First-principles data

| Formula | Space group | Functional | Remark | Bulk modulus B_0 [GPa] |
|---|---|---|---|---|
| ScHfP₂ | R-3m, No. 166 | PET-MAD-S 1.6 (machine-learned potential) | - | 113 |
| Sc₃SiSe₂ | C2/c, No. 15 | GGA-PBEsol | - | 87 |
| HRhS₂ | Pmn2₁, No. 31 | MACE-MPA-0+D3(BJ) (machine-learned potential) | - | 37 |
| YSc₂Al₆ | P6/mmm, No. 191 | PET-OMat-S (machine-learned potential) | - | 78 |
| Cr6N2AsP | I-42m | r2SCAN meta-GGA | doubtful | 176 |
| Hf₆ReW₂Pt₃ | Cmmm, No. 65 | GGA-PBEsol | - | 200 |
| Al₂MoW₄ | R-3m, No. 166 | PET-OMat-S (machine-learned potential) | - | 212 |
| InPS₃Se | P1, No. 1 | PET-OMAD-S+D3(BJ) (machine-learned potential) | - | 28 |
| MgScZr | P4/nmm, No. 129 | PET-OMat-S (machine-learned potential) | - | 54 |
| Cr₂Rh₅ | C2/c, No. 15 | GGA-PBEsol | - | 290 |
| Ba₃As₂Bi | P-62m, No. 189 | PET-OMAD-S (machine-learned potential) | - | 30 |
| NaAgGa₂Se₄ | I-4, No. 82 | DFT-LDA | - | 52 |